Simulation summary

Within r²SCAN+rVV10, initially clean GaN(10-10) with 2.0 nm⁻² of N replaced, each by 3 Br (simulation cell with a 0.99 nm² cross-section parallel to the surface) is found to have a number of back bonds broken in the simulation cell of 0.
initially bare Si0.5Ge0.5(100), with buckled dimers (p(2×2)), after adsorbing 9.8 Cl per nm² (1.23 nm² cell) was studied in r²SCAN+rVV10 (remark: a rebuilt layer, which a real surface needn't reach; one random arrangement of the alloy), where its number of back bonds broken in the simulation cell equals 12.
initially bare Cu2O(111), after adsorbing 0.8 HCl per nm² (1.24 nm² cell) was studied in r²SCAN+rVV10 (remark: a rebuilt layer, which a real surface needn't reach; its electronic state is in doubt), where its number of back bonds broken in the simulation cell equals 17.
Rh(111) slab, initially bare, with O surface coverage of 24.1 atoms per square nanometre (simulation cell with a 0.75 nm² cross-section parallel to the surface) was studied in r²SCAN+rVV10 (remark: a rebuilt layer, which a real surface needn't reach; r2SCAN+rVV10's magnetism here may be an artefact), where its number of back bonds broken in the simulation cell equals 48.
Within r²SCAN+rVV10, initially bare α-Al2O3(1-102), after replacing 6.6 O per nm² by S (simulation cell with a 1.22 nm² cross-section parallel to the surface) (remark: a rebuilt layer, which a real surface needn't reach) is found to have a number of back bonds broken in the simulation cell of 16.
anatase TiO2(001) fluorinated with 4.7 terminal F nm⁻², plus 6.2 HF nm⁻² adsorbed (simulation cell with a 1.28 nm² cross-section parallel to the surface) was studied in r²SCAN+rVV10 (remark: a rebuilt layer, which a real surface needn't reach), where its number of back bonds broken in the simulation cell equals 5.
mixed H/Cl-terminated Ge(111), made from the one-H-per-top-Ge-atom surface by replacing 7.2 H per nm² with Cl (simulation cell with a 1.25 nm² cross-section parallel to the surface) was studied in r²SCAN+rVV10, where its number of back bonds broken in the simulation cell equals 0.
Within r²SCAN+rVV10, C54-type TiSi2(001), clean and reconstructed, after O adsorption at 15.3 nm⁻² (simulation cell with a 1.57 nm² cross-section parallel to the surface) (remark: a rebuilt layer, which a real surface needn't reach) is found to have a number of back bonds broken in the simulation cell of 56.